Computed values

oxygen vacancy (V_O) in the vicinity of the Al₂O₃/Al₀.₂₅Ga₀.₇₅N(0001) interface, 0.8 Å into the amorphous Al2O3 from interface 1, the Ga face, (0001), of Al0.25Ga0.75N against Al2O3, total charge 0, reaction: the O vacancy + H2 → 2 H on its cations
functional: r²SCAN+rVV10
remark: one path at one site in one model; an end point may not be fully relaxed; the path dips below its end; the products have a lower arrangement; not checked against measurements
EFS − EIS: -0.28 eV

O vacancy near the amorphous Al₂O₃/amorphous InGaZnO₄ interface, 1.6 Å into the amorphous InGaZnO4 from interface 2, total charge +2, reaction: H in the O vacancy + H on a nearby anion → the vacancy + H2
functional: HISS
remark: one path at one site in one model; the reactants have a lower arrangement; the products have a lower arrangement; not checked against measurements
EFS − EIS: 1.13 eV

normal As-As bond close to the interface between Al₂O₃ and the As-terminated GaAs(001) surface, 1.0 Å into the GaAs from interface 1, the upper As-terminated (001) face of GaAs against Al2O3, total charge 0, reaction: As-As + H2O → As-OH + H-As
functional: r²SCAN+rVV10
remark: one path at one site in one model; an end point may not be fully relaxed; not checked against measurements
EFS − EIS: 1.26 eV

Si_2O≡Si dangling bond near the Si(001)/HfO₂ interface, 0.4 Å into the Si from interface 1, the upper (001) face of Si against HfO2, total charge +1, reaction: Si-H + H on an anion → bare Si + H2
functional: hybrid DFT (HSE06)
remark: one path at one site in one model; the end was held apart, and is no minimum; this method missed its lab check
EFS − EIS: 2.34 eV

AsGaIn≡As• near Al₂O₃ on As-terminated In₀.₅Ga₀.₅As(001), 1.4 Å into the In0.5Ga0.5As from interface 2, the lower As-terminated (001) face of In0.5Ga0.5As against Al2O3, total charge 0, reaction: among the atoms of As• + HF, a step that breaks As-H and forms As-H
functional: RPBE
remark: one path at one site in one model; the products have a lower arrangement; not checked against measurements
EFS − EIS: -0.13 eV

a regular Hf-O bond near the interface of amorphous HfO2 on amorphous InGa3Zn2O8, 3.0 Å into the amorphous HfO2 from interface 1, total charge 0, reaction: Hf-O + H2O → Hf-OH + H-O
functional: DFT (r2SCAN)
remark: one path at one site in one model; may include a change elsewhere in the stack; the reactants have a lower arrangement; the products have a lower arrangement; not checked against measurements
EFS − EIS: 0.30 eV

an O vacancy near the interface of HfO2/SiO2 on Si(001), 0.3 Å into the Si from interface 1, the upper (001) face of Si against SiO2, total charge 0, reaction: Si-Si + HF → Si-F + H-Si
functional: HISS
remark: one path at one site in one model; not checked against measurements
EFS − EIS: -0.45 eV

a Si dangling bond (backed by three Si) near the interface of Al2O3 on Si(001), 0.9 Å into the Si from interface 1, the upper (001) face of Si against Al2O3, total charge +1, reaction: Si-H + H in a bond of the channel → bare Si + H2
functional: HISS
remark: one path at one site in one model; an end point may not be fully relaxed; the path dips below its start; the path dips below its end; the same calculation in HSE06 missed its lab check
EFS − EIS: 0.46 eV

Si dangling bond back-bonded to three N atoms near the interface of Si₃N₄ on the polar faces of Al₀.₂₅Ga₀.₇₅N, 1.0 Å into the amorphous Si3N4 from interface 2, the N face, (000-1), of Al0.25Ga0.75N against Si3N4, total charge 0, reaction: Si-H → bare Si + H on a nearby anion
functional: HISS
remark: one path at one site in one model; not checked against measurements
EFS − EIS: 1.75 eV

V_S near the interface of amorphous HfO₂ deposited on monolayer WS₂, 1.5 Å into the monolayer WS2 from interface 1, total charge 0, reaction: the S vacancy + H2 → 2 H on its cations
functional: HISS
remark: one path at one site in one model; not checked against measurements
EFS − EIS: -0.71 eV

regular O atom near the a-HfO₂/a-InGaZn₄O₇ interface, 5.5 Å into the amorphous HfO2 from interface 2, total charge +1, reaction: among the atoms of O-H, a step that breaks O-H, O-Hf, Hf-H and Hf-O and forms Ga-O, O-Hf, O-Hf, Hf-O, Hf-O, Hf-O and O-H
functional: DFT (r2SCAN)
remark: one path at one site in one model; not checked against measurements
EFS − EIS: -1.32 eV

a Si dangling bond (backed by two O and one Si) near the interface of SiO2 on Si(001) (model 2), 0.9 Å into the amorphous SiO2 from interface 1, total charge 0, reaction: Si-H → bare Si + H on a nearby anion
functional: hybrid DFT (HSE06)
remark: one path at one site in one model; this method missed its lab check
EFS − EIS: 2.53 eV

oxygen vacancy near the a-SiO₂/β-Ga₂O₃(2̄01) interface, 1.0 Å into the β-Ga2O3 from interface 1, total charge 0, reaction: the O vacancy + H2 → 2 H on its cations
functional: DFT (r2SCAN)
remark: one path at one site in one model; a lower spin state wasn't relaxed; not checked against measurements
EFS − EIS: -3.52 eV

C dangling bond (backed by three Si, a C adatom over a second-layer C) near the interface of nitrided SiO2 on the polar faces of 4H-SiC, 0.5 Å into the amorphous SiO2 from interface 1, the Si face, (0001), of 4H-SiC against nitrided SiO2, total charge +1, reaction: C-H + H in a bond of the channel → bare C + H2
functional: hybrid DFT (HSE06)
remark: one path at one site in one model; the bonds that change differ from those named; an end point may not be fully relaxed; the path dips below its end; this method missed its lab check
EFS − EIS: 0.06 eV

O vacancy close to the Si(001)/Si₄O₅N₂ interface, 1.9 Å into the amorphous Si4O5N2 from interface 1, total charge 0, reaction: among the atoms of Si-Si + H2O, a step that breaks Si-Si and O-H and forms Si-H and Si-H
functional: hybrid DFT (HSE06)
remark: one path at one site in one model; not checked against measurements
EFS − EIS: 0.29 eV

O vacancy near the amorphous HfO₂/amorphous In₂O₃ interface, 1.0 Å into the amorphous HfO2 from interface 1, total charge 0, reaction: the O vacancy + H2 → 2 H on its cations
functional: RPBE
remark: one path at one site in one model; an end point may not be fully relaxed; may include a change elsewhere in the stack; the path dips below its end; not checked against measurements
EFS − EIS: -0.86 eV

O vacancy near the amorphous Al₂O₃/amorphous In₃GaZn₂O₈ interface, 2.6 Å into the amorphous In3GaZn2O8 from interface 1, total charge +1, reaction: H in the O vacancy → the vacancy + H on a nearby anion
functional: HISS
remark: one path at one site in one model; an end point may not be fully relaxed; the products have a lower arrangement; not checked against measurements
EFS − EIS: 0.10 eV

a Ge dangling bond (backed by three Ge) near the interface of Al2O3 on Ge(001), 0.6 Å into the Ge from interface 2, the lower (001) face of Ge against Al2O3, total charge +1, reaction: Ge-H + H on an anion → bare Ge + H2
functional: DFT (r2SCAN)
remark: one path at one site in one model; the reactants have a lower arrangement; a lower spin state wasn't relaxed; not checked against measurements
EFS − EIS: 1.89 eV

regular O site near the interface of a-Al₂O₃ deposited on bixbyite In₂O₃(001), 5.2 Å into the amorphous Al2O3 from interface 1, total charge +1, reaction: among the atoms of O-H, a step that breaks Al-O, Al-O and O-H and forms In-O, Al-O, Al-O, Al-O and O-H
functional: hybrid DFT (HSE06)
remark: one path at one site in one model; not checked against measurements
EFS − EIS: -0.58 eV

a regular Si-Si bond near the interface of SiO2 on Si0.75Ge0.25(001) strained to Si, 1.6 Å into the Si0.75Ge0.25 from interface 1, total charge 0, reaction: Si-Si + HCl → Si-Cl + H-Si
functional: hybrid DFT (HSE06)
remark: one path at one site in one model; not checked against measurements
EFS − EIS: 0.49 eV

•N≡Ga3 center near the Si₃N₄ interface with polar GaN surfaces, 0.9 Å into the GaN from interface 2, the N face, (000-1), of GaN against Si3N4, total charge 0, reaction: N• + H2 → N-H + H
functional: hybrid DFT (HSE06)
remark: one path at one site in one model; the released atom ends up bonded, not free; an end point may not be fully relaxed; the path dips below its end; not checked against measurements
EFS − EIS: -0.70 eV

regular Al-O bond near the a-Al₂O₃/a-SiO₂ interface, 0.6 Å into the amorphous Al2O3 from interface 1, total charge 0, reaction: Al-O + H2O → Al-OH + H-O
functional: hybrid DFT (HSE06)
remark: one path at one site in one model; the bonds that change differ from those named; an end point may not be fully relaxed; the path dips below its end; not checked against measurements
EFS − EIS: 0.89 eV

regular Hf-O bond near the a-HfO₂/a-In₃GaZn₂O₈ interface, 1.7 Å into the amorphous HfO2 from interface 1, total charge 0, reaction: among the atoms of Hf-O + H2, a step that breaks Zn-O and H-H and forms In-H, Zn-O and O-H
functional: HISS
remark: one path at one site in one model; not checked against measurements
EFS − EIS: -0.23 eV

near-interface C dangling bond backed by three Si, Al₂O₃ on 4H-SiC(0001), 1.0 Å into the 4H-SiC from interface 2, the C face, (000-1), of 4H-SiC against Al2O3, total charge +1, reaction: among the atoms of C-H + H on an anion, a step that breaks C-H, O-Al and O-H and forms C-H, O-H and Al-O
functional: HISS
remark: one path at one site in one model; not checked against measurements
EFS − EIS: 0.52 eV

a regular O atom near the interface of amorphous SiO2 on amorphous InGaZnO4, 5.6 Å into the amorphous SiO2 from interface 2, total charge +1, reaction: among the atoms of O-H, a step that breaks O-H and forms O-H
functional: DFT (r2SCAN)
remark: one path at one site in one model; the end is hardly a minimum; not checked against measurements
EFS − EIS: 0.44 eV

a regular Si-O bond near the interface of SiO2 on the polar faces of GaN, 1.3 Å into the amorphous SiO2 from interface 1, the Ga face, (0001), of GaN against SiO2, total charge 0, reaction: among the atoms of Si-O + H2, a step that breaks Ga-O and H-H and forms Ga-H and O-H
functional: r²SCAN+rVV10
remark: one path at one site in one model; not checked against measurements
EFS − EIS: 0.22 eV

Ga dangling bond back-bonded to three N atoms near the interface of SiO₂ on the polar faces of Al₀.₂₅Ga₀.₇₅N, 0.6 Å into the Al0.25Ga0.75N from interface 1, the metal face, (0001), of Al0.25Ga0.75N against SiO2, total charge 0, reaction: Ga• + HCl → Ga-Cl + H
functional: HISS
remark: one path at one site in one model; the released atom ends up bonded, not free; an end point may not be fully relaxed; may include a change elsewhere in the stack; the path dips below its start; not checked against measurements
EFS − EIS: -0.75 eV

O vacancy near the amorphous HfO₂/amorphous Al₂O₃ interface, 0.1 Å into the amorphous Al2O3 from interface 1, total charge +2, reaction: H in the O vacancy + H on a nearby anion → the vacancy + H2
functional: DFT (r2SCAN)
remark: one path at one site in one model; not checked against measurements
EFS − EIS: -0.39 eV

regular Hf-O bond near the interface of orthorhombic Hf0.5Zr0.5O2(100) on amorphous SiO2, 0.2 Å into the orthorhombic Hf0.5Zr0.5O2 from interface 1, total charge 0, reaction: among the atoms of Hf-O + H2O, a step that breaks Hf-O, O-Si and O-H and forms O-H
functional: HISS
remark: one path at one site in one model; not checked against measurements
EFS − EIS: 0.29 eV

regular Al-O bond near the a-Al₂O₃/a-InGa₃Zn₂O₈ interface, 0.1 Å into the amorphous InGa3Zn2O8 from interface 1, total charge 0, reaction: among the atoms of Al-O + H2, a step that breaks In-O and H-H and forms In-H, Zn-O and O-H
functional: DFT (r2SCAN)
remark: one path at one site in one model; not checked against measurements
EFS − EIS: 0.92 eV

Si dangling bond with one Ge, one O and one Si neighbour near the interface of HfO₂/SiO₂ on (001)-oriented Si₀.₇₅Ge₀.₂₅ strained to Si, 0.6 Å into the Si0.75Ge0.25 from interface 1, the upper (001) face of Si0.75Ge0.25 against SiO2, total charge 0, reaction: Si• + HCl → Si-Cl + H
functional: r²SCAN+rVV10
remark: one path at one site in one model; the molecule starts bonded to another atom; the released atom ends up bonded, not free; an end point may not be fully relaxed; the products have a lower arrangement; not checked against measurements
EFS − EIS: 0.58 eV

an N dangling bond (backed by three Ga) near the interface of Al2O3 on GaN(0001), 1.1 Å into the GaN from interface 2, the N face, (000-1), of GaN against Al2O3, total charge 0, reaction: among the atoms of N• + H2, a step that breaks N-H and forms N-H
functional: DFT (r2SCAN)
remark: one path at one site in one model; not checked against measurements
EFS − EIS: 0.00 eV